Calculated properties

DFT-LDA run on In1 Pb3 Pd12 (Im-3m) finished: E_form = -0.34 eV per atom
PW91 run on Br4 Cl4 Hf1 Zr1 (P2) (remark: doubtful: it includes the strain energy of another functional's geometry) finished: E_form = -1.72 eV per atom